First-principles data

| compound | symmetry | case | theory | calculated energy gap [eV] |
|---|---|---|---|---|
| Ba2MnZnO2SeS | P3m1 | spins ferromagnetic | DFT-PBEsol | 0.32 |
| ordered FeNi₂In₀.₇₅Ga₀.₂₅ | Pm3̄m | - | PBEsol+DMFT | 0.00 |